Simulation summary

* wurtzite AlN (space group P63mc), Ga on Al's site next to Ti on Al's site, charge 0, spin 1/2, about C1 symmetry, nucleus: Al with 4 N at 1.88 to 1.90 Å, 3.0 Å from the atom with the most spin: HSE (remark: the isotropic part lacks core polarization) ²⁷Al principal hyperfine constant Aii (smallest in magnitude) 8.54 MHz, aluminum-27 A-tensor principal value ranked second by magnitude 9.12 MHz, largest-magnitude principal value of the ²⁷Al hyperfine tensor 10.8 MHz